Crystal, Space group, Theory, Remark, Formation energy [eV per atom]
rhombohedral Ti₇CN₆, R-3m, DFT (PBE), -, -1.63
hexagonal NbMoN₂, P-6, PW91, -, -0.92
trigonal SnSi₃C₂Ge₂, P3m1, PET-OMAD-S (machine-learned potential), -, 0.34
hexagonal VHI, P6₃/mmc, DFT (PBE), -, 0.11
monoclinic HfSnGe₃SiN₈, Pm, optB88-vdW, -, -0.44
Hf3Nb2Al3, P63/mcm, DFT (PBEsol), -, -0.33
monoclinic TaSnS₄, P2/m, SevenNet-l3i5 (machine-learned potential), doubtful: it includes the strain energy of another functional's geometry, -0.67
tetragonal Pb₂HfNbO₆, I4mm, DFT (PBEsol), -, -2.35